Computed values

zinc-blende Si0.5Ge0.5, H_{i}-V_{Si} pair, an ordered alloy, charge 0, spin 1/2, about Cs symmetry, nucleus: Si with 4 Ge at 2.40 to 2.41 Å, 2.4 Å from the atom with the most spin, mean of 2 alike by r2SCAN on HSE06 geometries (remark: the isotropic part lacks core polarization) -> isotropic hyperfine constant a(²⁹Si) -10.4 MHz, silicon-29 dipolar hyperfine coupling constant (A∥ − A_iso)/2 -3.87 MHz
rupture of the silicon–carbon bond of the low-k organosilicate model compound SiF3-CH3 by the F⁻ anion in an aqueous medium, 2 additional explicit H₂O, etchant at 1 mol L⁻¹, associative reaction path by LC-ωPBE-D3(BJ)/SMD//B3LYP-D4 (remark: this method missed its lab check) -> G_rel of the reactant complex (RC) at 25 °C, with the infinitely separated reactants set to zero 37.1 kJ mol⁻¹, free energy of the adduct intermediate relative to the isolated reactants at 25 °C -14.4 kJ mol⁻¹, Gibbs energy of the second transition state relative to the separated reactants (Si-O forms, Si-C breaks and H transfer, 25 °C) 112.7 kJ/mol, relative free energy of the product complex (PC) at 25 °C, with the sum of the isolated reactants set to zero -113.7 kJ mol⁻¹
gaseous MoOFCl, name: chlorofluorooxomolybdenum by binary-encounter-Bethe (BEB) theory on Hartree-Fock orbitals with an ωB97M-V threshold (remark: not checked against measurements; Hartree-Fock's electronic state may differ from DFT's) -> kiz (Maxwellian, Te = 2 eV) 1.1e-16 m³/s, kiz (Maxwellian, Te = 3 eV) 1.1e-15 m³/s, kiz (Maxwellian, Te = 5 eV) 8.5e-15 m³/s, kiz (Maxwellian, Te = 10 eV) 5.1e-14 m³/s
Ti(C2H4)I3 adsorbed on the Al-terminated Al3Ti(110) surface by r2SCAN+rVV10//rev-vdW-DF2 (remark: the same calculation in rev-vdW-DF2 missed its lab check; may include the slab's own magnetism; some starts fell apart, so it may be short-lived) -> formation energy referenced to solid Ti and gas-phase CH4, HI and H2 -4.02 eV